First-principles data

I transfer from adsorbed Al(N(CH₃)₂)3I to the Al-terminated Al₃Ti(110) surface to leave adsorbed Al(N(CH₃)₂)3 by optB88-vdW//rev-vdW-DF2 (remark: this method puts whole depositions too far uphill) -> surface reaction energy ΔE, each adsorbate in its own cell -0.38 eV
hydroxylated (1̄11) surface of monoclinic HfO₂, bearing 2.3 terminal and 2.3 bridging OH groups per square nanometre, reaction O-H* + Zr(NMe2)4 → O-Zr(NMe2)3* + HNMe2 (first ligand exchange), surface cell area 1.31 nm² by RPBE//r²SCAN+rVV10 (remark: not checked against measurements) -> adsorption energy of the reactant before it reacts (negative values mean binding) 0.83 eV, E_rxn (separated products vs. separated reactants) -0.91 eV, reaction energy ΔE, separated reactants → adsorbed products (before desorption) 0.39 eV
strontium titanium oxide (SrTiO₃) (Pm3̄m), cubic perovskite structure, in tension along [111], other stresses relaxed by r2SCAN meta-GGA (remark: in r2SCAN the structure is unstable, or nearly so, even before it's strained; run without spin, though a magnetic state lies lower at the highest stress) -> transverse strain ε_[11̄0] under an applied tensile strain of 30% -4.4 %, transverse strain ε_[11̄0] under an applied tensile strain of 32.5% -4.6 %, transverse strain ε_[11̄0] under an applied tensile strain of 35% -4.7 %, transverse strain ε_[11̄0] under an applied tensile strain of 37.5% -4.9 %, transverse strain ε_[11̄0] under an applied tensile strain of 40% -5.0 %, transverse strain ε_[11̄0] under an applied tensile strain of 42.5% -5.1 %
subsurface C interstitial in NiSi(111) (Ni/Si termination), axes b < a < c, 1.3 C atoms/nm², most stable site up to 2.15 Å deep by rev-vdW-DF2 (remark: this method missed its lab check on pure metals; a host atom moved far off its site) -> absorption energy (C referenced to gas-phase CH₄ − 2 H₂, negative = exothermic) 2.88 eV, energy relative to adsorbed C 0.91 eV